Computed values

| compound | symmetry | functional | mean distance from the Re site to its 6 nearest neighbours [Å] |
|---|---|---|---|
| Re4S2SeTe5 | Pm, monoclinic | rev-vdW-DF2 | 2.641 |
| TaReSe4 | P2/m | rev-vdW-DF2 | 2.553 |